Computed values

At the r2SCAN level, a dilute In solute in orthorhombic La$_3$Ni$_3$Zn (Cmcm) (remark: it replaces Zn) shows a dissolution energy at saturation of 0.80 eV and a solute relaxation volume of 10.2 Å³ per solute atom. At the r2SCAN level, a dilute Ir solute in EuCdPb (P63mc) (remark: it replaces Pb) shows a dissolution energy at saturation of 0.96 eV, a solute relaxation volume of -15.9 Å³ per solute atom and an impurity moment μ$_{imp}$ of -0.3 Bohr magnetons. At the r2SCAN level, a dilute Rh solute in C40 TaSi$_2$ (remark: it replaces Ta) shows a dissolution energy at saturation of 1.40 eV, a solute relaxation volume of -3.7 Å³ per solute atom and a strongest solute–vacancy binding energy among neighboring sites of 0.74 eV. At the r2SCAN level, dilute B on the Si site in trigonal Co$_2$AlSi$_2$ (P-3m1) shows a dissolution energy at saturation of 1.98 eV and a solute relaxation volume of -5.0 Å³ per solute atom. According to r²SCAN+rVV10, a dilute Si solute in TaIrTe4 (Pmn21) (remark: it replaces Te) has a dissolution energy at saturation of 0.83 eV and a solute relaxation volume of -2.2 Å³ per solute atom. According to r2SCAN, a dilute As solute in rhombohedral Ti$_5$Si (R32) (remark: it replaces Si) has a dissolution energy at saturation of 0.55 eV and a solute relaxation volume of 1.0 Å³ per solute atom. At the r2SCAN level, dilute O on the C site in 211 MAX phase Nb$_2$AlC shows a dissolution energy at saturation of 2.78 eV and a solute relaxation volume of -0.2 Å³ per solute atom. According to r2SCAN, a dilute Ni solute in C40 NbSi2 (P6222) (remark: it replaces Si) has a dissolution energy at saturation of 1.80 eV and a solute relaxation volume of 0.1 Å³ per solute atom. According to r2SCAN, a dilute Cr solute in orthorhombic NiGe (Pnma) (remark: it replaces Ni) has a dissolution energy at saturation of 0.66 eV, a solute relaxation volume of 4.5 Å³ per solute atom and an impurity moment μ$_{imp}$ of 2.5 Bohr magnetons. At the r2SCAN level, a dilute Mn solute in NiBi (Cmcm) (remark: it replaces Ni) shows a dissolution energy at saturation of 0.83 eV, a solute relaxation volume of 8.7 Å³ per solute atom and an impurity moment μ$_{imp}$ of 3.8 Bohr magnetons. At the r2SCAN level, a dilute Zn solute in β-MoB$_2$ (R-3m) (remark: it replaces Mo) shows a dissolution energy at saturation of 1.37 eV and a solute relaxation volume of 0.6 Å³ per solute atom. At the r2SCAN level, a dilute Ru solute in Co3Ga2Ge (Cmmm) (remark: it replaces Co) shows a dissolution energy at saturation of 0.34 eV, a solute relaxation volume of 4.2 Å³ per solute atom and an impurity moment μ$_{imp}$ of -0.2 Bohr magnetons. At the r2SCAN level, a dilute Cu solute in Zr3Se (Pnma) (remark: it replaces Se) shows a dissolution energy at saturation of 0.21 eV and a solute relaxation volume of 1.4 Å³ per solute atom. According to r2SCAN, a dilute In solute in hexagonal Hf$_3$Cu$_4$Si$_2$ (P-62m) (remark: it replaces Cu) has a dissolution energy at saturation of 0.61 eV and a solute relaxation volume of 10.9 Å³ per solute atom. At the r2SCAN level, a dilute As solute in Cu2Sb-type MnAlGe (P4/nmm) (remark: it replaces Ge) shows a dissolution energy at saturation of 0.82 eV and a solute relaxation volume of 2.4 Å³ per solute atom. According to r2SCAN, a dilute W solute in orthorhombic Cu$_3$Al (Pmmn) (remark: it replaces Cu) has a dissolution energy at saturation of 1.81 eV and a solute relaxation volume of 6.8 Å³ per solute atom. According to r2SCAN, a dilute S solute in cubic SrPtGe (P2$_1$3) (remark: it replaces Ge) has a dissolution energy at saturation of 2.11 eV and a solute relaxation volume of -7.8 Å³ per solute atom. At the r2SCAN level, a dilute Al solute in orthorhombic Pd$_3$Te$_2$ (Cmcm) (remark: it replaces Te) shows a dissolution energy at saturation of 0.56 eV and a solute relaxation volume of -9.5 Å³ per solute atom. At the r2SCAN level, a dilute Al solute in orthorhombic Ru$_3$IrO$_8$ (Immm) (remark: it replaces Ru) shows a dissolution energy at saturation of 0.61 eV and a solute relaxation volume of -4.3 Å³ per solute atom. According to r2SCAN, a dilute As solute in orthorhombic Cu2GeSe3 (Imm2) (remark: it replaces Se) has a dissolution energy at saturation of 0.03 eV and a solute relaxation volume of -3.3 Å³ per solute atom. At the r²SCAN+rVV10 level, a dilute Hf solute in cubic PrAs (Fm-3m) (remark: it replaces Pr) shows a dissolution energy at saturation of 0.25 eV and a solute relaxation volume of -20.1 Å³ per solute atom. At the r2SCAN level, a dilute Ru solute in orthorhombic MnAl$_6$ (Cmcm) (remark: it replaces Mn) shows a dissolution energy at saturation of -0.14 eV and a solute relaxation volume of 0.0 Å³ per solute atom. According to r2SCAN, a dilute P solute in orthorhombic ordered TiGe$_{0.5}$Si$_{1.5}$ (Pmmn) (remark: it replaces Ge) has a dissolution energy at saturation of 0.70 eV and a solute relaxation volume of -3.7 Å³ per solute atom. According to r2SCAN, a dilute W solute in tetragonal Ca$_2$Pd$_5$Cu$_2$In (P4/mbm) (remark: it replaces In) has a dissolution energy at saturation of 2.80 eV and a solute relaxation volume of -4.2 Å³ per solute atom. According to r2SCAN, a dilute Ni solute in orthorhombic YMoC$_2$ (Pnma) (remark: it replaces C) has a dissolution energy at saturation of 1.62 eV and a solute relaxation volume of 7.6 Å³ per solute atom. At the r2SCAN level, a dilute Al solute in tetragonal Ti$_2$CN (P4/mmm) (remark: it replaces Ti) shows a dissolution energy at saturation of 1.35 eV and a solute relaxation volume of -1.5 Å³ per solute atom. At the r2SCAN level, a dilute Cr solute in orthorhombic WFeB (Pnma) (remark: it replaces Fe) shows a dissolution energy at saturation of 0.14 eV, a solute relaxation volume of 1.2 Å³ per solute atom and an impurity moment μ$_{imp}$ of 0.9 Bohr magnetons. According to r2SCAN, a dilute Bi solute in orthorhombic Nb$_3$GaC (Cmcm) (remark: it replaces Ga) has a dissolution energy at saturation of 1.15 eV and a solute relaxation volume of 9.2 Å³ per solute atom. According to r2SCAN, a dilute As solute in CrB-type YGe (remark: it replaces Ge) has a dissolution energy at saturation of 1.07 eV and a solute relaxation volume of 0.6 Å³ per solute atom. According to r2SCAN, a dilute Nb solute in cubic ScAu (Pm-3m) (remark: it replaces Sc) has a dissolution energy at saturation of 0.91 eV, a solute relaxation volume of -3.7 Å³ per solute atom and an impurity moment μ$_{imp}$ of 1.5 Bohr magnetons. According to r2SCAN, dilute O on the N site in cubic NbN has a dissolution energy at saturation of 0.52 eV and a solute relaxation volume of 3.1 Å³ per solute atom. At the r2SCAN level, a dilute Se solute in L10 NiPt (remark: it replaces Pt) shows a dissolution energy at saturation of 1.52 eV and a solute relaxation volume of 2.9 Å³ per solute atom.